Computed values

single-layer GaSe covered by an antiparallel HfSe₂ monolayer in the AbbA BaC arrangement, site letters run upward, cations lowercase and anions uppercase, layers constrained to equal in-plane lattice constants by LDA (remark: not checked against measurements) -> calculated energy band gap 0.34 eV
monoclinic (P21/c) HfO2 with Y on 12.5% of the cation sites and compensating vacancies on 3.12% of the O sites, with the dopants filling adjacent cation planes in turn, normal to the polar phase's c axis, stress-free, Hf28Y4O62 cell by r2SCAN (remark: not checked against measurements) -> calculated energy band gap (counting any defect levels) 4.31 eV
polar orthorhombic (Pca21) Hf₀.₅Zr₀.₅O₂ with Y on 12.5% of the cation sites and Nb on 12.5% of the cation sites, stress-free, single Hf₁₂Zr₁₂Y₄Nb₄O₆₄ special quasirandom structure, lowest-barrier path found without constraints for polarization reversal in 32 formula units by HSE06 on r2SCAN+rVV10 geometries -> calculated energy band gap (at the transition state) 4.77 eV
polar orthorhombic (Pca21) ZrO₂ with Lu on 6.25% of the cation sites and Nb on 6.25% of the cation sites, stress-free cell, one SQS of composition Zr₂₈Lu₂Nb₂O₆₄, uniform +P to -P reversal, polar ↔ spacer layers by HSE06 on r2SCAN+rVV10 geometries (remark: the band's highest image may be no saddle; another path to the same state is lower) -> calculated energy band gap (at the transition state) 5.17 eV
wurtzite-structure AlN containing 8.33 at.% calcium and 8.33 at.% titanium relative to total cations, (0001) film, 0% epitaxial strain, one Al₄₀Ca₄Ti₄N₄₈ SQS supercell by HSE06 on r2SCAN+rVV10 geometries (remark: this method missed its lab check) -> calculated energy band gap (counting any defect levels) 2.96 eV
single layer of SnS-type SnSe, relaxed from a polar start by HSE06 on r2SCAN+rVV10 geometries (remark: not checked against measurements) -> calculated energy band gap 1.61 eV
brookite TiO₂:Zr (1 Zr_Ti in 8 f.u.), fully relaxed, space group P1 by HSE06 on r2SCAN+rVV10 geometries (remark: not checked against measurements; the brookite cell's phonons weren't tested) -> calculated energy band gap 4.01 eV
wz-GaN with a cation-site Gd concentration of 16.7%, (0001) film, +3% epitaxial strain, one Ga₄₀Gd₈N₄₈ SQS supercell by HSE06 on r2SCAN+rVV10 geometries (remark: this method missed its lab check; 4f levels left out) -> calculated energy band gap (counting any defect levels) 2.65 eV
boron and yttrium co-doped zinc blende AlN, 12.5 at.% B and 12.5 at.% Y on the cation sublattice, no applied stress, one SQS realization with cell contents Al₃₆B₆Y₆N₄₈ by HSE06 on r2SCAN+rVV10 geometries (remark: this method missed its lab check) -> calculated energy band gap (counting any defect levels) 3.37 eV
perovskite CaTiO3 with 2 Al for Ti and 1 O vacancy in 8 formula units, lowest arrangement found, stress-free, space group P1 by DD-PBE0 on r2SCAN+rVV10 geometries (remark: not checked against measurements) -> calculated energy band gap 3.91 eV
strontium-doped Hf₀.₅Zr₀.₅O₂ in the polar Pca2_1 phase, Sr on 3.12% of cation sites with compensating V_O on 1.56% of O sites, no applied stress, one SQS realization with cell contents Zr₁₆Hf₁₅SrO₆₃ by HSE06 (remark: not checked against measurements) -> calculated energy band gap (counting any defect levels) 5.20 eV
wurtzite Al0.75Sc0.25N with Y on 16.7% of the cation sites, (0001) film at +3% biaxial strain, one quasi-random Al28Sc12Y8N48 cell, uniform polarization reversal through the layered hexagonal structure by HSE06 on r2SCAN+rVV10 geometries -> calculated energy band gap (at the transition state) 2.44 eV
antipolar orthorhombic (Pbca) ZrO2 with Mg on 3.12% of the cation sites and compensating vacancies on 1.56% of the O sites, clamped to the polar phase's (111) plane at -3% biaxial strain, in its own lowest orientation, one quasi-random Zr31MgO63 cell by HSE06 on r2SCAN+rVV10 geometries (remark: not checked against measurements) -> calculated energy band gap (counting any defect levels) 5.29 eV
hexagonal wurtzite Ga₀.₇₅Sc₀.₂₅N with compensating cation and N vacancies at sublattice site fractions of 4.17% and 4.17% respectively, no applied stress, one SQS realization with cell contents Ga₃₄Sc₁₂N₄₆ by HSE06 (remark: this method missed its lab check) -> calculated energy band gap (counting any defect levels) 2.57 eV
180° domain wall on the (314̄0) plane in wurtzite MgSe, IDB*, kink density 1 per 3.5 cells, wall displacement via kink migration, εxx = εyy = +3% with z along the polar axis by r2SCAN+rVV10 (remark: not checked against measurements; small changes of the gap are unreliable) -> calculated energy band gap (of a single domain, on the supercell's k-mesh) 2.96 eV, calculated energy band gap (with the walls, on the supercell's k-mesh) 2.93 eV, valence-band edge shift with respect to the single domain 0.04 eV, CBM relative to the single-domain CBM 0.00 eV
antipolar o-HfO₂ (Pbca) with 3.12% Sr cation substitution compensated by 1.56% vacancies on the O sublattice, -1% biaxial strain relative to the polar phase's (111) plane, lowest-energy orientation for this phase, one Hf₃₁SrO₆₃ SQS cell by r2SCAN+rVV10 (remark: not checked against measurements) -> calculated energy band gap (counting any defect levels) 4.66 eV